DFT results

DFT (PBEsol) run on Pb3CdSnTe5 [Cm, #8], silver incorporated on the lead sublattice (site 2 of 3), site fraction 1/9 finished: a-axis length = 7.729 Å, b = 4.407 Å, lattice parameter c = 18.26 Å, ⟨d⟩ from the doped site to its 6 NNs = 3.012 Å, relative change in mean atomic volume = -2.507 %
DFT (r2SCAN) run on LaCuP [Cmcm, #63] finished: a-axis length = 4.021 Å, b = 6.965 Å, lattice parameter c = 8.562 Å, ρ = 6.466 g/cm^3, avg. NN distance r_NN = 2.600 Å, average nearest-neighbor distance around P (CN = 3) = 2.322 Å
DFT (r2SCAN) run on Ru3Pt5 [P4/mmm] finished: a-axis length = 2.723 Å, lattice parameter c = 15.74 Å
DFT (r2SCAN) run on SnSe2, chlorine incorporated on the selenium sublattice in a sheet, site fraction 1/24 finished: a-axis length = 3.841 Å, separation of the outermost nuclei along the surface normal = 3.220 Å, ⟨d⟩ from the doped site to its 3 NNs = 2.820 Å, per-atom area change ΔA/A_0 = 0.302 %